First-principles data

crystal  space group  method  remark  result
cubic perovskite BaSiO3  -  mBJ  doubtful  directionally averaged hole effective mass (harmonic mean) 0.745 m0
K2TeI6  Fm-3m, #225  LDA (VWN)  doubtful  directionally averaged hole effective mass (harmonic mean) 0.808 m0
ZrRuAl2  F-43m  vdW-DF3-opt1  doubtful: the gap is so narrow that the bands may be inverted  directionally averaged hole effective mass (harmonic mean) 0.424 m0
Sn2PbSiO8  Cmm2, #35  PBEsol  -  directionally averaged hole effective mass (harmonic mean) 1.603 m0; isotropic shear modulus μ (Hill approximation) 88.78 GPa; Hill Young's modulus EH 231.2 GPa; ν_VRH 0.302; isotropic aggregate VP 6.561 km s⁻¹
Cs2Be2PAs  P-6m2  r2SCAN  -  directionally averaged hole effective mass (harmonic mean) 0.374 m0
FrKBr2  R-3m  r2SCAN  -  directionally averaged hole effective mass (harmonic mean) 1.418 m0
BeZnGe2As4  I-4, #82  r²SCAN-L  -  directionally averaged hole effective mass (harmonic mean) 0.159 m0
AgGaP2S6  C2, #5  HSE06+D3(BJ)  -  directionally averaged hole effective mass (harmonic mean) 0.740 m0; isotropic shear modulus μ (Hill approximation) 22.16 GPa; Hill Young's modulus EH 55.97 GPa; ν_VRH 0.263
Sc2Se3  R-3c, #167  MVS  -  directionally averaged hole effective mass (harmonic mean) 0.368 m0
VPb2Cl6  C2/m, #12  LDA+U  -  directionally averaged hole effective mass (harmonic mean) 1.872 m0; largest local magnetic moment (spin contribution) 2.674 μB
Sr2SbSnP  P21/m, #11  PBEsol  -  directionally averaged hole effective mass (harmonic mean) 1.268 m0; isotropic shear modulus μ (Hill approximation) 12.74 GPa; Hill Young's modulus EH 33.96 GPa; ν_VRH 0.333; isotropic aggregate VP 3.332 km s⁻¹
Hf3S5Te  P31m  rSCAN  -  directionally averaged hole effective mass (harmonic mean) 0.461 m0